Computed values

Crystal; Space group; System; Functional; Remark; N↑ − N↓ summed over all La atoms [electrons]; N↑ − N↓ summed over all O atoms [electrons]; N↑ − N↓ summed over all Si atoms [electrons]
hexagonal La2O3; P-3m1; Si on La's site next to a vacancy of O, charge 0, spin 1/2, on the O site with 4 La at a mean 2.39 Å, about Cs symmetry; DD-PBE0 on HSE06 geometries; this charge is never the stable one; 0.62; 0.36; 0.02